When Rb2SiF6 (Fm-3m) is measured, the refractive index is 1.3534 (at 589 nm). When cubic Rb₂SiF₆ is calculated with DFT (PBE), the direction-averaged optical dielectric constant is 1.878, the isotropically averaged refractive index n(λ → ∞) is 1.370 and the signed birefringence (nε − nω) is 0.000. Experiment gives KBr (Fm-3m) an electronic permittivity of 2.44 and a refractive index of 1.539 (at 1701.2 nm, 295.15 K). We ran DFT (PBEsol) on B1 KBr and found that its direction-averaged optical dielectric constant is 2.629, its isotropically averaged refractive index n(λ → ∞) is 1.621 and its signed birefringence (nε − nω) is 0.000. In the lab, GaP (F-43m) shows an electronic permittivity of 9.036 (300 K). When wurtzite GaP [P63mc] is calculated with DFT (PBE) (remark: doubtful), the direction-averaged optical dielectric constant is 10.35. We ran DFT (PBEsol) on trigonal ordered In₀.₂₅Ga₀.₅Sc₀.₂₅N [P3m1, #156] (uniaxial [0001] strain of +1%, laterally clamped) (remark: doubtful) and found that its direction-averaged optical dielectric constant is 6.836. When trigonal Al₃P₂As [P3m1, #156] (at the lattice parameters of Ga₃P₂As) is calculated with PBE+D3(BJ), the direction-averaged optical dielectric constant is 8.478. In experiments on TiO2 (phase not stated) at ambient pressure, the refractive index is 2.71 (polymorph). In experiments on TiO2 (rutile, P42/mnm) at ambient pressure, the electronic permittivity is 7.37 (weighted mean over directions) and the size of the birefringence is 0.287 (visible). We ran DFT (PBEsol) on cubic TiO₂ [Fd3̄m, #227] (pressure: 4.5 GPa) and found that its direction-averaged optical dielectric constant is 3.190, its isotropically averaged refractive index n(λ → ∞) is 1.786 and its signed birefringence (nε − nω) is 0.000. In experiments on AgNO3 (Pbca), the refractive index is 1.744 (293 K). We ran DFT (LDA) on rhombohedral AgNO₃ [R3̄c, #167] and found that its direction-averaged optical dielectric constant is 3.793 and its isotropically averaged refractive index n(λ → ∞) is 1.948. We ran DFT (PBEsol) on rhombohedral ordered YGa₀.₅In₀.₅N₂ [R3m, #160] (at the lattice parameters of Y₂ScInN₄) (remark: doubtful) and found that its direction-averaged optical dielectric constant is 10.52 and its isotropically averaged refractive index n(λ → ∞) is 3.244. We ran DFT (PBEsol) on Ag3VO4 [C2/c] (-1.5% biaxial strain in the (001) plane) (remark: doubtful) and found that its direction-averaged optical dielectric constant is 7.193 and its isotropically averaged refractive index n(λ → ∞) is 2.682. As measured, unstrained Se (gray (trigonal), P3121) has an electronic permittivity of 7 (in the basal plane, high frequency). When trigonal Se [P3₁21, #152] ((0001) in-plane biaxial strain of +4.5%, no out-of-plane cell relaxation) is calculated with PBE+D3(BJ) (remark: doubtful), the direction-averaged optical dielectric constant is 14.98. In the lab, GaSe (phase not stated) shows an electronic permittivity of 7.443 (high frequency) and a refractive index of 2.94 (at 589 nm). When 4H-GaSe is calculated with PBE+D3(BJ) (remark: doubtful), the direction-averaged optical dielectric constant is 7.899 and the isotropically averaged refractive index n(λ → ∞) is 2.810. When wurtzite SnC ((0001) in-plane biaxial strain of +1.5%, no out-of-plane cell relaxation) is calculated with DFT (PBE) (remark: doubtful), the direction-averaged optical dielectric constant is 11.12. In the lab, RbCl (Fm-3m) shows an electronic permittivity of 2.19 and a refractive index of 1.479 (at 2000 nm). When rock-salt RbCl [Fm-3m] is calculated with DFT (PBEsol), the direction-averaged optical dielectric constant is 2.394, the isotropically averaged refractive index n(λ → ∞) is 1.547 and the signed birefringence (nε − nω) is 0.000. In experiments on ZnO (P63mc), the electronic permittivity is 3.75 (wurtzite). When wurtzite ZnO [P63mc] is calculated with DFT (PBE) (remark: doubtful), the direction-averaged optical dielectric constant is 5.637. We ran DFT (PBEsol) on rhombohedral KSe₃Cl [R3m, #160] (remark: doubtful) and found that its direction-averaged optical dielectric constant is 5.472 and its isotropically averaged refractive index n(λ → ∞) is 2.339. We ran DFT (LDA) on ScAl3N4 [P3m1] (at 8 GPa) and found that its direction-averaged optical dielectric constant is 5.274, its isotropically averaged refractive index n(λ → ∞) is 2.296 and its signed birefringence (nε − nω) is -0.011.